When indium-doped wurtzite AlN (8.33% of cation sites) (-3% biaxially strained (0001) film, disorder represented by a single Al44In4N48 SQS, concerted polarization flip through the flat-layered hexagonal structure) is calculated with r2SCAN+rVV10 (remark: this method missed its lab check; real films switch at far lower fields), the intrinsic coercive field from the path's steepest slope (forward) is 57.2 MV/cm and the intrinsic coercive field from the path's steepest slope (backward) is 57.1 MV/cm.
We ran r2SCAN+rVV10//rev-vdW-DF2 on the reaction Ir(C2H4)2Cp(g) + 49/2 O3(g) → Ir(s) + 9 CO2(g) + 49/2 O2(g) + 13/2 H2O(g) (remark: this method missed its lab check, putting depositions too far uphill) and found that its electronic reaction energy is -96.09 eV, its reaction free energy with each gas at 1 bar (200 °C) is -105.59 eV, its reaction free energy with each gas at 1 bar (300 °C) is -107.66 eV and its reaction free energy with each gas at 1 bar (400 °C) is -109.69 eV.
When the reaction cyclo[CH2CH2CH2CH2CH2]* → cyclo[CH2CH2CH2CH2CH]* + H* on Si-terminated Mo3Si(110) is calculated with RPBE//rev-vdW-DF2 (remark: the barrier may be too low, as DFT didn't follow the whole path), the energy of the transition state relative to the gas-phase reactant is 1.54 eV.
When a C atom (in C4H11O3Si; bonded to 2 H, O and C; one of 2 alike) of the adsorbed product of the step O-Si(OEt)3* + H2O → O-Si(OH)(OEt)2* + EtOH (earlier: Si(OEt)4 binds at O-H and loses OEt as EtOH) on α-cristobalite SiO2(101) with 4.9 Q³ silanols/nm² (θ = 0.61 nm⁻²) is calculated with r2SCAN+rVV10 (remark: the product may have lower forms), the bond length C-H is 1.09 Å, the bond length C-O is 1.44 Å, the bond length C-C is 1.51 Å and the height above the adsorbate-free surface's top heavy atom is 1.9 Å.
We ran PBEsol on r2SCAN geometries on the recoil ejection of GeH2 from the surface of Si0.5Ge0.5(100)-(2×1), with one H on each dimer atom, then modified (added HCl: 2.4 per nm²) (kick along the outward normal to the group GeH2 as a whole, which has 2 Ge-Ge bonds to the surface and whose Ge lies 3.11 Å below the highest atom, 1.22 nm² cell at 0 K) (remark: not checked against measurements) and found that its frozen-atom removal energy (to take neutral GeH2 far away with every atom frozen) is 4.23 eV.
We ran r2SCAN on r2SCAN+rVV10 geometries on a Si atom (bonded to 3 C and N) of intact adsorbed SiMe3(NMe2) on adsorbate-free CoSi2(111) cut to expose an intact Si-Co-Si sandwich layer (θ = 0.91 nm⁻²) (remark: the hole is probably overscreened in this small cell) and found that its Bader charge of Si (with the core hole, counting its charge) is 2.00 e and its adsorbate's gain of Bader electrons with the core hole (which overstates the charge transfer) is 0.34.
We ran DFT (r2SCAN) on a free-standing 1.75 nm thick (0001) film of MoP (P-6m2) (11 atomic layers, both faces Mo-terminated, with 5.5 F atoms/nm² adsorbed in an ordered layer on the top face, 300 K, current along [11-20], by projection on atomic spheres) and found that its share of the ballistic conductance (on the adsorbed F) is 0.9 %, its share of the ballistic conductance (layer 1 from the top, Mo) is 26.2 %, its share of the ballistic conductance (layer 2 from the top, P) is 0.6 %, its share of the ballistic conductance (layer 3 from the top, Mo) is 14.8 %, its share of the ballistic conductance (layer 4 from the top, P) is 0.6 % and its share of the ballistic conductance (layer 5 from the top, Mo) is 11.8 %.
When the gas-phase abstraction HfCl4 + H → HfCl3 + HCl is calculated with transition-state theory with Eckart tunneling on PBE0-D3(BJ)//ωB97X-D3(BJ) (remark: not checked against measurements; strong spin-orbit coupling is left out), the log10 of the rate constant in cm³ molecule⁻¹ s⁻¹ (100 °C, high-pressure limit) is -19.5, the log10 of the rate constant in cm³ molecule⁻¹ s⁻¹ (200 °C, high-pressure limit) is -17.4, the log10 of the rate constant in cm³ molecule⁻¹ s⁻¹ (300 °C, high-pressure limit) is -16.0 and the log10 of the rate constant in cm³ molecule⁻¹ s⁻¹ (400 °C, high-pressure limit) is -15.0.
We ran r2SCAN+rVV10 on the removal of one surface atom as RuOCl4(g) on (0001) surface of ruthenium with a quarter monolayer of oxygen in a (2×2) array of hcp hollows, following uptake of 7.9 chlorine atoms per square nanometer (1.01 nm^2 surface supercell) (remark: not checked against measurements; an upper bound) and found that its removal energy (at the easiest site found, with any ligands taken from the surface) is 8.27 eV.
When an ordered alloy with Ge substituting for 1 of 8 Si atoms in Si (Fd-3m) (neutral Si7Ge supercell, space group P-43m, uniaxial tension along [111], all other stress components relaxed) is calculated with DFT (r2SCAN), the volume change (at 1% tensile strain) is 0.7 %, the volume change (at 2.5% tensile strain) is 1.7 %, the volume change (at 5% tensile strain) is 3.5 %, the volume change (at 7.5% tensile strain) is 5.4 %, the volume change (at 10% tensile strain) is 7.4 % and the volume change (at 12.5% tensile strain) is 9.5 %.
We ran RPBE//rev-vdW-DF2 on the elementary step Al(CH3)2Cl* + IrCl(CO)3* → Al(CH3)2Cl2* + Ir(CO)3* on Al/Ir-terminated IrAl(110) (remark: only an estimate, as no saddle converged; further bonds break past the saddle) and found that its activation barrier from the separately adsorbed reactants is 1.45 eV.
When H interstitial in amorphous In-Ga-Zn-O (In:Ga:Zn = 1:4:1) (structure 1, 174 atoms per cell) is calculated with HSE06 (relaxed in HSE06) (remark: a learned potential made the glass; not checked against measurements; the RPA puts such levels lower in energy), the transition level below conduction band (+1/-1, between each charge's most stable site, counting only the hydride at -1) is -0.26 eV and the transition level below conduction band (+1/-1, between each charge's most stable site) is -0.26 eV.
We ran transition-state theory with Eckart tunneling on r2SCAN-D4//ωB97X-D3(BJ) on TaBr5 + CH3OH → Ta(CH3O)Br4 + HBr (gas-phase protonolysis) (remark: the same calculation in ωB97M-V missed its lab check on rates; overstated, as the saddle lies below the reactants) and found that its log10 of the rate constant in cm³ molecule⁻¹ s⁻¹ (100 °C, high-pressure limit) is -12.1, its log10 of the rate constant in cm³ molecule⁻¹ s⁻¹ (200 °C, high-pressure limit) is -12.5, its log10 of the rate constant in cm³ molecule⁻¹ s⁻¹ (300 °C, high-pressure limit) is -12.7 and its log10 of the rate constant in cm³ molecule⁻¹ s⁻¹ (400 °C, high-pressure limit) is -12.9.
When wurtzite Al0.75Sc0.25N with La on 4.17% of the cation sites (stress-free, one quasi-random Al34Sc12La2N48 cell) is calculated with r2SCAN+rVV10, the volume per cation site is 23.18 Å³, the c/a ratio is 1.557 and the mean internal parameter u is 0.3906.
When an In atom (bonded to 5 O at 2.01 to 2.21 Å) in amorphous InGaZnO4 of low density (5.24 g/cm³) (defect-free, quenched sample 2) is calculated with LAK on r2SCAN geometries (remark: such values missed their lab check, which had only other elements; a learned potential made the glass), the quadrupole coupling C_Q of ¹¹⁵In is -350 MHz.
We ran PBE0-D3(BJ)//ωB97X-D3(BJ) on the splitting of a free TaOCl3 molecule into neutral TaOCl2 and Cl fragments (remark: not checked against measurements) and found that its bond dissociation energy at 0 K is 4.85 eV.
We ran rev-vdW-DF2 with spin-orbit coupling on 3L MoSe2 (AbA CaC AbA) (stacking read from the bottom up, capitals denote anions, electrostatically doped in a symmetric double-gate geometry, carrier temperature 300 K, ions clamped) (remark: not checked against measurements) and found that its share of the carriers on layer 1 from the bottom with 0.3×10¹³ holes per cm² is 0.22, its share of the carriers on layer 2 from the bottom with 0.3×10¹³ holes per cm² is 0.56, its share of the carriers on layer 3 from the bottom with 0.3×10¹³ holes per cm² is 0.22, its share of the carriers on layer 1 from the bottom with 0.3×10¹³ electrons per cm² is 0.23, its share of the carriers on layer 2 from the bottom with 0.3×10¹³ electrons per cm² is 0.54 and its share of the carriers on layer 3 from the bottom with 0.3×10¹³ electrons per cm² is 0.23.
When the gas-phase protolysis ScCl3 + H2O2 → Sc(OOH)Cl2 + HCl is calculated with ωB97X-D3(BJ), the Sc-Cl distance (reacting bond in the first reactant) is 2.27 Å, the Sc-Cl Mayer bond order (reacting bond in the first reactant) is 1.09, the Hirshfeld charge on the Sc in the first reactant is 0.70 e, the H-O distance (reacting bond in the second reactant) is 0.97 Å and the H-O Mayer bond order (reacting bond in the second reactant) is 0.98.
We ran rev-vdW-DF2//r2SCAN+rVV10 on the reaction O-H* + Hf(MeCp)2Me2 → O-Hf(MeCp)2Me* + CH4 (Hf(MeCp)2Me2 = dimethylbis(methylcyclopentadienyl)hafnium) at a full inhibitor layer of bis(dimethylamino)dimethylsilane (bound by SiMe2(NMe2)2 + H* → SiC4H12N* + C2H7N; 1.7 per nm²), less one molecule per cell, on a-HfO2 (6.7 OH/nm²) (simulation cell cross-section 1.19 nm²) (remark: not checked against measurements; one patch of a glass that a learned potential made) and found that its transition-state energy (relative to the separated reactants) is -0.09 eV, its activation barrier (from the adsorbed state) is 1.06 eV, its shift of the transition-state energy by the inhibitor (inhibited less uninhibited surface, each at its best site) is 0.19 eV, its reaction energy (from the separated reactants to the adsorbed products) is -2.00 eV and its reaction energy (from the separated reactants to the separated products) is -1.76 eV.
We ran B2GP-PLYP-D3(BJ)//ωB97X-D3(BJ) on gaseous PtO2 (name: platinum dioxide) (remark: this method's mean absolute error is over its lab check's limit; the double hybrid and the other functionals disagree) and found that its adiabatic ionization energy is 13.03 eV.
When O-covered TiN(100) at a coverage of 8.4 O atoms/nm², starting from the clean surface (0.71 nm^2 surface supercell) is calculated with r2SCAN+rVV10 (remark: a rebuilt layer, which a real surface needn't reach; the slab may be too thin), the mean Bader charge (added O bonded to 2 Ti) is -1.10 e and the mean O-Ti bond length (added O bonded to 2 Ti) is 1.834 Å.
When the reaction SiCl2(g) → SiCl2* (addition to dangling bonds; the Si atom bridges the two sites) at the two atoms of one dimer (bare Ge and bare Ge) on 2×1 reconstruction of the clean Ge(001) surface (periodic surface cell, 2.56 nm²) is calculated with RPBE//r2SCAN+rVV10 (remark: not checked against measurements), the reaction energy (from the separated reactants to the product) is -1.17 eV.
We ran ωB97M-V//ωB97X-D3(BJ) on the gas-phase dissociation SnFBr⁺ → SnBr + F⁺ (remark: not checked against measurements) and found that its dissociation energy at 0 K is 12.36 eV.
We ran r2SCAN with HSE06 band edges on interstitial Mg in alpha-AlF3 (R-3c) (remark: a further charge may be stable; a lower state may be missing) and found that its highest stable charge is 2 e.
We ran DFT (PBEsol) on Pd migration by the interstitial mechanism in HfZrO4 (Pc) (an ordered alloy, path: the lowest for long-range travel along one line, charge +2) (remark: a rival form or path lies close; not checked against measurements) and found that its migration volume (positive if pressure raises the barrier) is 5.7 Å³, its slope of the migration barrier with tensile biaxial strain in the (001) plane is -59 meV/% and its slope of the migration barrier with tensile strain under uniaxial stress along [100] is -20 meV/%.
When the coherent interface of Cu(111) with two sheets of h-BN (matched at 1:1 surface cells, rotated by 0°, BN strained by 0.7% and 0.7%) is calculated with r2SCAN+rVV10 (remark: an idealized interface), the shortest Cu-B distance across the interface is 3.44 Å and the shortest Cu-N distance across the interface is 3.13 Å.
We ran r2SCAN-D4//ωB97X-D3(BJ) on the gas-phase dissociation ZnCl(OtBu) → ZnCl + OtBu (remark: not checked against measurements) and found that its bond dissociation energy at 0 K is 3.48 eV.
When the gas-phase EI fragmentation ZrCl2(OH) + e⁻ → [ZrCl(OH)]⁺ + Cl + 2e⁻ is calculated with r2SCAN-D4//ωB97X-D3(BJ) (remark: not checked against measurements), the thermochemical threshold energy at 0 K is 12.04 eV.
We ran transition-state theory on r2SCAN+rVV10 on the reaction C2H3O2* + H2O → AcOH + OH* at a full inhibitor layer of acetic acid (bound by AcOH → C2H3O2* + ½ H2; 7.4 per nm²) on bare W(110) (1.48 nm² cell, gas at 10 Pa) (remark: this method missed its lab check on layers' densities and losses; a higher saddle may lie on the way; an unconfirmed saddle; an upper limit) and found that its Arrhenius activation energy of the reaction from the adsorbed state (250 °C) is 2.29 eV, its log10 of the prefactor of the reaction from the adsorbed state in s⁻¹ (250 °C) is 11.3, its log10 of the rate constant of the reaction from the adsorbed state in s⁻¹ (250 °C) is -10.8, its log10 of the reverse rate constant in s⁻¹ (250 °C) is 1.5 and its log10 of the reaction probability per collision (250 °C) is -24.5.
We ran ωB97M-V/SMD//B3LYP-D4 with no outer waters and a literature proton hydration energy on the aqueous half-reaction [Cu(H2O)6]³⁺ + e⁻ ⇌ [Cu(H2O)6]²⁺ (remark: this method missed its lab check; the method's mean absolute error on like measurements is 0.49 V) and found that its standard reduction potential vs SHE is 3.80 V.
We ran LDA on r2SCAN+rVV10 geometries on a (0001) slab of AlN in the wurtzite structure between the SrO faces of shorted SrIrO3(001) electrodes (8 cation layers thick, cubic perovskite SrIrO3 strained to match the film, single domain with abrupt interfaces) (remark: not checked against measurements; an electrode reconstructed; carriers spilled into the film in r2SCAN+rVV10, so barriers and fields reflect a pinned band edge, not the interface) and found that its out-of-plane electric field in the film (negative if it opposes the polarization) is -16.1 MV/cm.
When the neon–potassium neutral-atom pair in isolation (lowest electronic state identified) is calculated with scalar-relativistic r2SCAN, the energy of the next electron configuration found above the lowest (0.125 Å apart) is 0.56 eV, the energy of the next electron configuration found above the lowest (0.15 Å apart) is 0.92 eV, the energy of the next electron configuration found above the lowest (0.2 Å apart) is 0.84 eV, the energy of the next electron configuration found above the lowest (0.25 Å apart) is 0.66 eV, the energy of the next electron configuration found above the lowest (0.35 Å apart) is 0.33 eV and the energy of the next electron configuration found above the lowest (0.5 Å apart) is 0.63 eV.